First-principles data

A neutral strontium monovacancy (VSr) in tetragonal SrNi2As2 (I4/mmm, no. 139) (Sr-rich growth conditions) was studied in DFT-r2SCAN, where its E_form equals 3.4 eV.
Within DFT-r2SCAN, a neutral Cd vacancy in CdSiP2 (I-42d) (Cd-rich) is found to have an E_form of 3.2 eV.
Within r2SCAN+rVV10, a neutral In vacancy in InGa7Sb8 (F-43m) (In-rich) is found to have an E_form of 1.8 eV.
A neutral selenium monovacancy (VSe) in rhombohedral copper chromium diselenide (R3m, no. 160) (Wyckoff position 3a at (0, 0, 0.4), Se-rich limit) was studied in DFT-r2SCAN, where its E_form equals 2.5 eV.
Within DFT-r2SCAN, a neutral In vacancy in Y5Rh2In4 (Pbam) (site 4h at 0.21 0.57 0.5, In-rich) is found to have an E_form of 2.1 eV.
Within DFT-r2SCAN, a neutral iron monovacancy (VFe) in orthorhombic FeNi3 (Pmmn, no. 59) (Fe-rich growth conditions) is found to have an E_form of 2.3 eV.
Within DFT-r2SCAN, a neutral oxygen monovacancy (VO) in rhombohedral SrAl2O(BO3)2 (R-3c, no. 167) (Wyckoff position 6a at (0, 0, 0.25), O-rich limit) is found to have an E_form of 5.9 eV.
A neutral niobium monovacancy (VNb) in sigma-Nb2Al (Nb-rich chemical potentials, position 8j, (x, y, z) = (0.18, 0.18, 0.25)) was studied in DFT-r2SCAN, where its E_form equals 2.9 eV.
Within DFT-r2SCAN, a neutral cadmium monovacancy (VCd) in monoclinic Cu2CdGeSeS3 (Cm, no. 8) (Cd-rich growth conditions) is found to have an E_form of 1.8 eV.
A neutral tantalum monovacancy (VTa) in hexagonal TaRu7 (P-6m2, no. 187) (Ta-rich growth conditions) was studied in DFT-r2SCAN, where its E_form equals 4.0 eV.
Within DFT-r2SCAN, a neutral calcium monovacancy (VCa) in monoclinic dicalcium diborate (P21/c, no. 14) (4e site (0.21, 0.05, 0.29), under Ca-rich conditions) is found to have an E_form of 10.6 eV.
A neutral magnesium monovacancy (VMg) in wolframite-type magnesium wolframate (Mg-rich growth conditions) was studied in DFT-r2SCAN, where its E_form equals 10.1 eV.
Within DFT-r2SCAN, a neutral cadmium monovacancy (VCd) in tetragonal Y2CdGe2 (P4/mbm, no. 127) (Cd-rich growth conditions) is found to have an E_form of 1.2 eV.
Within DFT-r2SCAN, a neutral sulfur monovacancy (VS) in orthorhombic YAsS (Pnma, no. 62) (S-rich growth conditions) is found to have an E_form of 4.2 eV.
A neutral yttrium monovacancy (VY) in monoclinic yttrium oxyorthogermanate (C2/c, no. 15) (8f position, fractional coordinates 0.04, 0.24, 0.46, yttrium-rich environment) was studied in DFT-r2SCAN, where its E_form equals 13.9 eV.
A neutral molybdenum monovacancy (VMo) in tetragonal NbW5Mo4 (P4/mmm, no. 123) (2g site at (0, 0, 0.2), under Mo-rich conditions) was studied in DFT-r2SCAN (remark: ends as W on Mo's site beside a vacancy of W), where its E_form equals 3.4 eV.
A neutral Al vacancy in ZnAlON (Pmc21) (Al-rich) was studied in DFT-r2SCAN, where its E_form equals 9.6 eV.
A neutral niobium monovacancy (VNb) in A15 Nb3Au (Nb-rich growth conditions) was studied in DFT-r2SCAN (remark: Another defect let the crystal relax to a form that is 4 meV per atom lower, so the crystal may be unstable, though in a metal so small a gain may come from the sampling of k-points), where its E_form equals 2.0 eV.
Within DFT-r2SCAN, a neutral boron monovacancy (VB) in tetragonal Ag2AlBS4 (I-4, no. 82) (B-rich growth conditions) is found to have an E_form of 3.8 eV.
A neutral zinc monovacancy (VZn) in hexagonal La6ZnSb2 (P-62m, no. 189) (Zn-rich growth conditions) was studied in r2SCAN+rVV10, where its E_form equals 1.2 eV.
Within DFT-r2SCAN, a neutral selenium monovacancy (VSe) in rhombohedral Zn5Se4S (R3m, no. 160) (Wyckoff position 3a at (0, 0, 0.15), Se-rich limit) is found to have an E_form of 3.8 eV.
A neutral oxygen monovacancy (VO) in monoclinic Cu3Ga2(SeO3)6 (P21/c, no. 14) (4e site (0.02, 0.54, 0.25), under O-rich conditions) was studied in DFT-r2SCAN, where its E_form equals 2.3 eV.
A neutral yttrium monovacancy (VY) in monoclinic Y4C7 (P21/c, no. 14) (4e site (0.05, 0.16, 0.16), under Y-rich conditions) was studied in DFT-r2SCAN, where its E_form equals 4.9 eV.
A neutral Sr vacancy in infinite-layer SrCuO2 (P4/mmm) (Sr-rich) was studied in DFT-r2SCAN, where its E_form equals 7.8 eV.
Within DFT-r2SCAN, a neutral platinum monovacancy (VPt) in tetragonal Pt5InSi (P4/mmm, no. 123) (Wyckoff position 1a at (0, 0, 0), Pt-rich limit) is found to have an E_form of 0.6 eV.
A neutral iodine monovacancy (VI) in rhombohedral Tb7FeI12 (R-3, no. 148) (18f position, fractional coordinates 0.02, 0.59, 0.16, iodine-rich environment) was studied in r2SCAN+rVV10, where its E_form equals 3.3 eV.
A neutral zinc monovacancy (VZn) in tetragonal LaSc5Zn4 (P4/mmm, no. 123) (2g site at (0, 0, 0.41), under Zn-rich conditions) was studied in DFT-r2SCAN, where its E_form equals 1.7 eV.
A neutral oxygen monovacancy (VO) in monoclinic lanthanum oxysulphate (C2/c, no. 15) (8f position, fractional coordinates 0.09, 0.37, 0.79, oxygen-rich environment) was studied in DFT-r2SCAN, where its E_form equals 3.0 eV.
A neutral aluminum monovacancy (VAl) in hexagonal Sc3Al (P63/mmc, no. 194) (Al-rich growth conditions) was studied in DFT-r2SCAN, where its E_form equals 3.5 eV.
A neutral mercury monovacancy (VHg) in stannite Cu2HgSnSe4 (I-42m, no. 121) (Hg-rich growth conditions) was studied in DFT-r2SCAN, where its E_form equals 0.9 eV.
Within r2SCAN+U, a neutral oxygen monovacancy (VO) in orthorhombic InWO4 (Cmmm, no. 65) (4i, frac. coords. 0 0.32 0, μ_O at the O-rich limit) is found to have an E_form of 5.1 eV.
Within DFT-r2SCAN, a neutral Ca vacancy in CaPdF6 (R-3) (Ca-rich) is found to have an E_form of 13.9 eV.